crystal; symmetry; case; functional; remark; activation energy of diffusion at a fixed vacancy concentration [eV]
C1 Nb1; Fm-3m; chromium diffusion via vacancies, on Nb's site, paired with a vacancy of Nb; PBEsol on r²SCAN geometries; "the same calculation in r2SCAN missed its lab check; the ideal crystal is unstable in this method"; 4.51
Nb1 Si2; P6_222; iridium diffusion via vacancies, on Nb's site, paired with a vacancy of Nb; PBEsol on r²SCAN geometries; "the same calculation in r2SCAN missed its lab check; an upper bound"; 4.65
Ni3 Si1; Pm-3m; lanthanum diffusion via vacancies, on Ni's site, paired with a vacancy of Ni; r2SCAN meta-GGA; "this method missed its lab check; an upper bound"; 0.08
N1 V1; P-6m2; rhenium diffusion via vacancies, on V's site, paired with a vacancy of V; RPBE on r²SCAN geometries; the same calculation in r2SCAN missed its lab check; 2.33
Si1 Ti1; Pnma; niobium diffusion via vacancies, on Ti's site, paired with a vacancy of Ti, axes b < c < a; RPBE on r²SCAN geometries; the same calculation in r2SCAN missed its lab check; 3.56